DFT results

When a 6-atom Ir cluster on β-Si3N4(10-10) with 4.5 NH2 and 4.5 NH per nm² (lowest flat-lying form) is calculated with r2SCAN+rVV10 (remark: may include a change of the surface itself; the program warned about an electronic state; the flat form isn't level), the shortest intracluster Ir–Ir distance is 2.31 Å, the d_min(N_surf) is 2.12 Å, the cluster charge by Bader (QTAIM) partitioning is -0.39 e, the Σm_Hirshfeld over the cluster atoms (spin only) is 0.0 μB and the E_adh, frozen free-cluster reference (positive = bound) is 5.19 eV.